## TaV2Pt (space group Ama2, orthorhombic)
r²SCAN results
volume: 15.0 Å³/atom

## AgAl(100) surface (space group P4/nmm, tetragonal), 4.3 Å slab
r²SCAN results
remark: doubtful
density of states within about 0.2 eV of the Fermi level: 0.341 states/eV per atom

## Ti4FeRh (space group P4/mmm), (101) surface, 11.4 Å film
r2SCAN+rVV10 results
density of states within about 0.2 eV of the Fermi level: 0.842 states/eV per atom

## Pd3NiSi4 (space group Pm, monoclinic), point defect Ge_Si (site 2 of 4), 1 out of 16
HSE results
density of states within about 0.4 eV of the Fermi level: 0.229 states/eV per atom

## Pd2NiSb6 (space group P-31m), (10-10) surface, 5.7 Å film
r²SCAN results
surface energy: 0.68 J/m2

## LaY5C3Se3 (space group Cm, monoclinic)
HSE results
formation energy: -1.33 eV/atom

## Ni13Cu3 (space group Amm2, orthorhombic), point defect Co_Ni (site 2 of 7), 1 out of 26
BEEF-vdW results
density of states within about 0.4 eV of the Fermi level: 1.353 states/eV per atom
spin polarisation near the Fermi level: -60.58 %
net spin moment of the cell: 15.06 μB
largest spin moment on one atom: 1.756 μB

## A15 V3Sb
rev-vdW-DF2 results
density of states within about 0.4 eV of the Fermi level: 0.890 states/eV per atom

## WNi2 (space group P6/mmm, hexagonal)
HSE results
calculated band gap: 0.00 eV

## cubic Laves phase ThOs2
r²SCAN results
density of states within about 0.4 eV of the Fermi level: 0.900 states/eV per atom

## Ti4Nb4Zn(100) surface (space group I4/mmm, tetragonal), 18.7 Å slab
BEEF-vdW results
work function: 3.71 eV

## La6Al2O (space group Fm-3m, cubic), point defect La_Al×, calculated in a cell of 36 atoms
GGA-PBEsol results
density of states within about 0.4 eV of the Fermi level: 1.208 states/eV per atom

## Ba2CuGa7 (space group C222, orthorhombic), point defect Sn_Ga (site 1 of 5), 1 out of 21
HSE results
density of states within about 0.4 eV of the Fermi level: 0.281 states/eV per atom

## La4Si2Sb (space group I-42d, tetragonal), point defect Ga_Si, 1 out of 8
SevenNet-0 (machine-learned potential) results
substitution energy: 0.46 eV

## Cu2O (space group Pn-3m), Cr substituting for Cu, 1 in 16
HSE results
remark: doubtful: it includes the strain energy of another functional's geometry
substitution energy: -0.64 eV

## MoRu3Al2(110) surface (space group P4/mmm, tetragonal), 6.3 Å slab
DFT-LDA results
calculated band gap: 0.00 eV

## SrFe2Se4 (space group I4/m, tetragonal)
HSE results
density of states within about 0.4 eV of the Fermi level: 0.342 states/eV per atom
spin polarisation near the Fermi level: 65.63 %
largest spin moment on one atom: 3.073 μB

## ZrVO4 (space group P2/c, monoclinic), point defect H_i×, calculated in a cell of 24 atoms
PBEsol+U results
net spin moment of the cell: 5 μB
largest spin moment on one atom: 1.761 μB

## RhPd4Ni4, (100) slab, ~8 Å thick, indexed on the ordered crystal's axes, outermost Ni replaced by Pt
GGA-PBEsol results
density of states within about 0.2 eV of the Fermi level: 1.681 states/eV per atom
spin polarisation near the Fermi level: -30.04 %
largest spin moment on one atom: 0.837 μB

## Pd3PtSn8 (space group Pm-3m, cubic)
GGA-PBEsol results
remark: doubtful
density of states within about 0.4 eV of the Fermi level: 0.411 states/eV per atom

## Pb2CdSTe2 (space group P-3m1), (11-20) surface, 10.8 Å film
GGA-PBEsol results
electron affinity: 3.95 eV

## Ga3SeS2 (space group Cm, monoclinic), two-dimensional (2D) nanosheet, 1-layer slab
DFT-LDA results
remark: doubtful: it includes the strain energy of another functional's geometry
formation energy: -0.65 eV/atom

## La6RhSn2 (space group P-62m, hexagonal)
PET-OMat-S (machine-learned potential) results
remark: doubtful: it relaxed to a cell whose proportions differ from the given one's by over 8%
volume: 31.5 Å³/atom

## Ga6Se5S (space group P3m1), neutral Ga vacancy (site 6 of 6), 36-atom cell, from the pure elements
rVV10 results
formation energy: 2.61 eV